First-principles data

| Formula | Space group | Case | Functional | Remark | Result |
|---|---|---|---|---|---|
| reaction Ru(CH2CHCHCH2)(PhEt)* → Ru(cyclo[C(CHCH3)CHCHCHCHCH])(CH2CHCHCH2)* + H* on Ru(0001) precovered with 7.5 NH per nm² | - | 1.59 nm² cell, PhEt: ethylbenzene | harmonic transition-state theory on optB88-vdW//rev-vdW-DF2 | the same calculation in rev-vdW-DF2 missed its lab check on clean surfaces' barriers; the layer has a lower arrangement that the search missed; may be too fast, as any rise to the separated fragments isn't counted | log10 of the reaction probability per collision from the gas (300 °C, if the layer doesn't block it) 0.0 |
| low-density amorphous InGaZnO4 (5.24 g/cm³) | - | O atom (of a hydroxyl; neighbours Zn at 2.00 Å (which has 3 O), In at 2.14 Å (5 O); H at 0.963 Å; 0.96 Å from the defect) at interstitial H (charge -1; as a hydroxyl; nearest metals Zn at 2.6 Å, In at 2.7 Å, Ga at 3.4 Å, Ga at 3.5 Å and Zn at 3.6 Å) | r²SCAN ΔSCF | a learned potential made the glass; metals trap two of the electrons, and in HSE06 such forms are almost never as stable as charge +1; includes a lasting rearrangement of the glass; without the cell's charged background, about 0.2 eV higher per unit of positive charge | core-level O 1s binding-energy shift (relative to its element's mean in the defect-free film) 1.37 eV |
| TiO2 (anatase, 16 f.u.) with Ti partially replaced by 1 Mg and 1 W | - | energetically preferred among the configurations studied, mechanically free, space group No. 25 (Pmm2) | DD-PBE0 on r²SCAN+rVV10 geometries | not checked against measurements | calculated band gap 3.61 eV |
| hydroxylated m-ZrO2(001) at a bridging OH coverage of 7.5 nm⁻² | - | C atom (in C4H10Al; bonded to 3 H and C; one of 2 alike) of the adsorbed product of the step O-H* + AlEt3 → O-AlEt2* + C2H6, surface coverage 0.93 nm⁻² | HSE06 ΔSCF on r²SCAN+rVV10 geometries | not checked against measurements; the product may have lower forms | core-level C 1s binding-energy shift (relative to C bonded to 3 H and C in gaseous AlEt3) -1.14 eV |
| Si2N2O | Cmc2_1 | point defect Ag(i), lowest-energy state along the hop path | HSE | the supercell may bias an open shell's anisotropy; not checked against measurements | lowest principal value of the elastic dipole (positive if it expands the crystal) (charge 0) 8.1 eV; middle principal value of the elastic dipole (positive if it expands the crystal) (charge 0) 9.2 eV; highest principal value of the elastic dipole (positive if it expands the crystal) (charge 0) 9.4 eV |
| the reaction Co(Me-amd)2* → Co(Me-amd)* + Me-amd* on Co(0001) | - | Me-amd: N,N'-dimethylacetamidinate | rev-vdW-DF2 | - | Co-N distance in the transition state (breaking bond) 2.70 Å; magnitude of the transition state's imaginary frequency (rigid slab) 108 cm-1; net Bader charge on the adsorbate in the transition state -0.78 e; zero-point correction to the forward barrier -0.07 eV |
| amorphous AlF3 model | - | ligand transfer F* + Hacac → acac* + HF, which hands acac to a top Al atom (originally bonded to 5 F), surface area of 1.39 nm² per cell | r²SCAN+rVV10 | not checked against measurements; one site of one small amorphous model | adsorption energy before reaction (negative if bound) -2.22 eV; reaction energy (from the separated reactants to the adsorbed products, before desorption) -1.09 eV; reaction energy (from the separated reactants to the separated products, in the surface's lowest form found) -0.47 eV |
| H2 adsorbed on bare In0.5Ga0.5As(110) | - | coverage 0.69 per nm², intact | r²SCAN+rVV10 | the alloy is an ordered stand-in | deformation energy of the surface 0.00 eV; deformation energy of the adsorbate 0.00 eV; interaction energy of the deformed adsorbate and surface -0.09 eV; nonlocal dispersion term of the adsorption energy -0.04 eV; zero-point energy change on adsorption 0.05 eV; highest harmonic wavenumber of the adsorbate 4318 cm-1 |
| ordered Mg0.5Zn0.5Se | P-4m2 | point defect Mo(Zn), ordered alloy | DD-RSH-CAM | less sure for a partly filled d or f shell | transition level above valence band (+2/+1) 1.11 eV; transition level below conduction band (+2/+1) 2.64 eV; transition level above valence band (+1/0) 1.95 eV; transition level below conduction band (+1/0) 1.80 eV; transition level above valence band (0/-1) 3.14 eV; transition level below conduction band (0/-1) 0.62 eV |
| wurtzite AlN with 16.7% Mg and 16.7% Hf on the cation sublattice | - | (0001) film, εxx = εyy = +2%, single SQS cell (Al32Mg8Hf8N48), lowest unconstrained switching pathway found, 48 f.u. switched | r²SCAN | not checked against measurements | switching barrier 52.4 meV per formula unit |
| amorphous Ga2O3 | - | O atom (bonded to 3 Ga; 3.16 Å from the defect) at an O vacancy (charge +2; the missing O was bonded to 3 Ga; nearest metals Ga at 1.6 Å, Ga at 2.0 Å, Ga at 2.1 Å, Ga at 3.6 Å and Ga at 3.6 Å) | LAK on r²SCAN geometries | such values missed their lab check; a learned potential made the glass; includes a lasting rearrangement of the glass; the sign means little, as η is near 1 | quadrupole coupling C_Q of ¹⁷O 4.66 MHz |
| W2C | P-31m | Fe migration by the vacancy mechanism, on W's site, paired with a vacancy of W | RPBE on r²SCAN geometries | not checked against measurements; activation energies built on it missed their lab check | migration barrier (along [001]) 2.66 eV; upper bound on the migration barrier (in all three dimensions) 2.72 eV; top of the highest hop in which the guest moves (above the lowest guest-vacancy pair) 1.65 eV |
| α-Al2O3 (0001) (hydroxylated, bridging OH: 15.3 nm⁻²) | - | Si atom (in a molecule with no bond to the surface; bonded to 3 O and C) of intact adsorbed (3-aminopropyl)triethoxysilane, surface coverage 0.73 nm⁻² | PBEsol ΔSCF on r²SCAN+rVV10 geometries | its lab check passed, but had no case like this | core-level Si 2p3/2 binding energy (from the vacuum level of the adsorbate-free surface, calibrated to one measured line) 106.54 eV |
| polar orthorhombic HfO2 | Pca2_1 | point defect La(Hf), charge +1, spin 1, about C1 symmetry, nucleus: Hf with 7 O at 2.02 to 2.30 Å, 5.13 Å from the atom with the most spin, mean of 2 alike | PBEsol on HSE06 geometries | a lower, rearranged state exists; the defect's images may have set the spin's place; the electron may be partly the host's own | net spin on the atom (in its Voronoi cell) -0.007 electrons |
| Sn(CH3)2(OH)2 + H2O → Sn(CH3)(OH)3 + CH4 (gas-phase protonolysis) | - | - | r²SCAN-D4//ωB97X-D3(BJ) | the same calculation in ωB97M-V missed its lab check on activation energies | activation enthalpy at 298 K (from separated reactants, singlet path) 100.4 kJ/mol |
| gas-phase dissociative ionization e⁻ + Y(vinyl)3 → Y(vinyl)2⁺ + C2H3 + 2 e⁻ | - | - | r²SCAN-D4//ωB97X-D3(BJ) | not checked against measurements | thermochemical threshold energy at 0 K 8.56 eV |
| the reaction HCOOH* → COOH* + H* on Mo(110) precovered with 1.7 C6H6 per nm² | - | 1.75 nm² cell | harmonic transition-state theory on RPBE//rev-vdW-DF2 | the barrier may be too high, as the path starts above the reactants' lowest state | log10 of the forward rate constant in s⁻¹ (200 °C) 12.6; log10 of the forward rate constant in s⁻¹ (300 °C) 12.8; log10 of the forward rate constant in s⁻¹ (400 °C) 12.9; log10 of the backward rate constant in s⁻¹ (300 °C, per site at unit coverages) 6.8 |
| alpha-quartz SiO2 | P3_221 | H(i)–C(Si) center, spin-polarized, total moment 0 μB at charge state +1 and 1 μB at charge state 0, not the lowest-energy structure but a metastable one at charge state +1 | HSE | it has rearranged away from the named sites; one charge is never the lowest (negative U); one vibration describes it poorly; such values missed their lab check | Huang Rhys factor (charge +1, from the geometry of charge 0) 37; effective phonon energy (charge +1, along the +1/0 configuration coordinate) 70 meV; Huang Rhys factor (charge 0, from the geometry of charge +1) 26; effective phonon energy (charge 0, along the +1/0 configuration coordinate) 74 meV; emission width at 0 K (electron capture at charge +1) 0.56 eV; emission width at 0 K (hole capture at charge 0) 0.86 eV |
| amorphous In-Ga-Zn oxide (In:Ga:Zn = 2:1:3) | - | In atom (bonded to 5 O; 3.92 Å from the defect) at interstitial H (charge +1; as a hydroxyl; nearest metals Zn at 2.4 Å, Ga at 2.4 Å, In at 2.4 Å, Zn at 2.6 Å and In at 2.7 Å) | r²SCAN | such values missed their lab check, which had only other elements; a learned potential made the glass; includes a lasting rearrangement of the glass | quadrupole coupling C_Q of ¹¹⁵In -202 MHz; field-gradient asymmetry η 0.59 |
| amorphous oxide of In and Zn in the atomic ratio 1:1 | - | O atom (bonded to 4 In; to 3 In without the defect; 2.56 Å from the defect) at an O vacancy with one H 3.4 Å away (charge -1; as H on metal; the missing O was bonded to 3 In and 1 Zn; the metals nearest to the vacant site are Zn at 1.6 Å, In at 1.9 Å, In at 1.9 Å, In at 2.8 Å and In at 3.4 Å) | LAK on r²SCAN geometries | such values missed their lab check; a learned potential made the glass; it may ionize in a larger cell; metals trap two of the electrons, and in HSE06 such forms are almost never as stable as charge +1 | quadrupole coupling C_Q of ¹⁷O 2.20 MHz |
| aqueous [TiO(C3H3O4)(H2O)3]⁺ | - | distorted octahedral, singlet, ligand bound by 2 carboxyl O, protonated at carboxyl O; ligand, in any protonation state: malonate | ωB97M-V/SMD//B3LYP-D4 with no outer waters | - | intrinsic atomic orbital charge on Ti 1.42 e; intrinsic atomic orbital charge on the malonate ligand -0.49 e; intrinsic atomic orbital charge on the oxo ligand -0.59 e; mean intrinsic atomic orbital charge per water ligand 0.22 e; intrinsic atomic orbital charge on the most positive H 0.453 e |
| a single Si adatom on Si(100)-(2×1), with one Cl on each dimer atom | - | - | r²SCAN+rVV10 | this method missed its lab check on barriers; a lower site may have been missed; the adatom is metastable, as it's lower once it enters or rearranges the surface; it may sink or react before it hops; may depend on the cell and k-mesh; assumes that the spin changes freely along the path | hopping diffusion barrier in the second easiest direction 1.515 eV |
| AlSb (F-43m) with Be on 6.25% of the Al sites (1.1×10²¹ cm⁻³) | - | periodic array of neutral dopants, at the undoped r2SCAN+rVV10 lattice, no spin-orbit coupling | TASK on r²SCAN geometries | not checked against measurements | Fermi level below the valence band edge 0.281 eV; Fermi level below the conduction band edge 2.326 eV |
| the reactant complex of the gas-phase ligand exchange SnCl2 + Al(C2H5)3 → Sn(C2H5)Cl + Al(C2H5)2Cl | - | singlet | r²SCAN-D4//ωB97X-D3(BJ) | not checked against measurements | enthalpy at 298 K relative to the separated reactants -57.5 kJ/mol |
| bare RuAl(110) surface | - | ordered monolayer of the alcohol C12H26O (R-OH → RO* + ½ H2, R = dodecyl), molecular coverage 3.99 nm⁻², 1 per periodic cell | rev-vdW-DF2 | this kind of calculation missed its lab check; r2SCAN+rVV10's magnetism here may be an artefact; such changes were mostly too negative | change in work function on coating -1.91 eV |
| SiCl4* → SiCl3* + Cl* step on Ni-terminated δ-Ni2Si(100), indexed with b < a < c, at an O precoverage of 7.6 nm⁻² | - | in-plane cell area 1.05 nm² | harmonic transition-state theory on rev-vdW-DF2 | this method missed its lab check on clean surfaces' barriers; the layer has a lower arrangement that the search missed; the surface itself rearranges; counts from the reactant's rearranged layer; may include a further rebuilding of the surface; any barrier to entering the layer is left out | log10 of the reaction probability per collision from the gas (300 °C, if the layer doesn't block it) -4.4 |
| short-circuited Ir(110)/ZrO2(001)/Ir(110) capacitor with a monoclinic (P21/c) film | - | 8 cation planes thick, polar-phase lattice imposed, twofold axis a aligned with the polar phase's long axis, fcc iridium strained to the film, atomically sharp single-domain model | r²SCAN+rVV10 | not checked against measurements | energy relative to the same capacitor with a polar film -24 meV per formula unit; part of the energy relative to the polar capacitor that comes from the two interfaces and the field 0.06 J/m² |
| rutile TiO2 supercell (16 formula units) with 1 Gd substituting for Ti and 1 F for O | - | most stable of the configurations tested, unstressed, monoclinic Cm, axes as in ideal rutile with a ≤ b | GGA-PBEsol | not checked against measurements; the rutile cell can't hold a distortion that may lower it | lattice constant a 4.619 Å; lattice constant b 4.623 Å; lattice constant c 2.993 Å; volume per formula unit 31.95 Å³; largest deviation of a cell angle from 90° 1.3 degrees |
| intergranular diffusion of Ar along the Σ5 (210)[001] symmetrical tilt boundary in fcc Rh | - | - | GGA-PBEsol | the same calculation in r2SCAN missed its lab check | migration barrier of the pair of substitutional Ar and a vacancy on Rh sites (along [001]) 2.32 eV; migration barrier of the pair of substitutional Ar and a vacancy on Rh sites (along [1-20]) 2.68 eV; migration barrier of the Ar interstitial or interstitialcy (along [001]) 1.03 eV |
| bilayer of GaSe-type Ga2SSe (S-Ga-Ga-Se from the bottom) on SnS2 in AbC AbbA stacking | - | sites labeled bottom to top, uppercase for anions and lowercase for cations, strained to the same lattice parameter | rev-vdW-DF2 | not checked against measurements; sensitive to the choice of valence shells | interlayer spacing between the facing atomic planes 2.986 Å |
| amorphous oxide of In and Zn in the atomic ratio 1:3 | - | O atom (neighbours Zn at 2.00 Å (which has 4 O), Zn at 2.02 Å (4 O), In at 2.20 Å (5 O), Zn at 2.20 Å (5 O); 3.04 Å from the defect) at an O vacancy holding one H (charge 0; as H on metal; the missing O was bonded to 1 In and 3 Zn; nearest metals Zn at 1.6 Å, In at 2.1 Å, Zn at 2.1 Å, Zn at 2.1 Å and Zn at 3.1 Å) | LAK on r²SCAN geometries | a learned potential made the glass; it may ionize in a larger cell; this form is never the stable one in HSE06 | net s spin on the atom (in its PAW sphere) 0.006 electrons; net p spin on the atom (in its PAW sphere) 0.063 electrons |
| the aqueous cleavage of the Si-O bond of SiF3-OSiH3 (a cluster model of SiO2) by HF2⁻ | - | 2 further explicit waters, etchant at 1 mol/L, associative path | LC-ωPBE-D3(BJ)/SMD//B3LYP-D4 | this method missed its lab check | Gibbs energy of the fourth transition state relative to the separated reactants (Si-O breaks, 25 °C) -15.2 kJ/mol; Gibbs energy of the product complex relative to the separated reactants (25 °C) -36.6 kJ/mol |